In experiments on Se (phase not stated) at ambient pressure, the density is 4.79 g/cm³ (at STP). DFT-r2SCAN predicts that Se (space group C2/m) (at 6 GPa) has a unit-cell parameter a of 6.592 angstrom, a b of 3.700 angstrom, a cell parameter along the c axis of 5.168 angstrom, a ρ of 6.244 g/cm³, an average nearest-neighbor distance of 2.620 angstrom and a distance from selenium to the closest atom in its first coordination shell of 2.602 angstrom.
DFT-PBE predicts that orthorhombic Ti$_3$Sn has a cell volume per atom of 18.0 Å³ per atom.
DFT-PBEsol predicts that NaSnFBr$_2$ (space group P4/mmm, #123) has a formation energy from the elements of -1.55 eV/atom.
DFT-r2SCAN gives 4H-SiC (biaxially strained by +1.5% in the (0001) plane) a total energy per atom referenced to zero strain of 8.648 meV atom⁻¹ and a ⟨σ$_∥$⟩ (tension positive) of 8.736 GPa.
DFT-PBEsol gives BaTi$_2$HfO$_6$ (space group P4/mmm, #123) a ρ of 7.250 g/cm³, an average nearest-neighbor distance of 2.062 angstrom, a unit-cell parameter a of 3.899 angstrom, a cell parameter along the c axis of 7.647 angstrom and an average distance from the Ti site to its 6 nearest neighbors of 1.945 angstrom.
rSCAN predicts that TaV$_3$C$_4$ (space group P$\bar{6}$m2, #187) (same cell size and shape as TaNb$_3$C$_4$) has a density of electronic states g(E) within roughly 0.2 eV on either side of the Fermi level of 0.712 states/eV per atom.
MACE-MPA-0 (machine-learned potential) gives orthorhombic CoSb$_2$ (under biaxial strain of -3% in the (010) plane, other dimensions fixed) a total energy per atom referenced to zero strain of 28.63 meV atom⁻¹ and a ⟨σ$_∥$⟩ (tension positive) of -7.863 GPa.
DFT (LDA) predicts that MoSnTe$_4$ (space group P$\bar{6}$m2, #187) has a density of electronic states g(E) within roughly 0.2 eV on either side of the Fermi level of 0.380 states/eV per atom.